Simulation summary

| Crystal | System | Functional | Remark | Fermi level above the 4H-SiC VBM at which charge states +2 and +1 have equal formation energy [eV] | E_CBM − ε(+2/+1) in 4H-SiC [eV] | +2/+1 CTL referenced to the VBM of amorphous SiO2 [eV] | Separation between the amorphous SiO2 conduction-band edge and the +2/+1 trap level, E_C − E_t [eV] | Fermi level above the 4H-SiC VBM at which charge states +1 and 0 have equal formation energy [eV] | E_CBM − ε(+1/0) in 4H-SiC [eV] |
|---|---|---|---|---|---|---|---|---|---|
| O vacancy near the interface of SiO2 on the polar faces of 4H-SiC | 3.1 Å into a-SiO2 from interface 1, SiO2/4H-SiC(0001) (Si face), 2 Si neighbors | DFT-HSE06 | one site in one model; a metastable level; this method missed its lab check | 1.15 | 1.98 | 3.45 | 4.02 | 0.11 | 3.03 |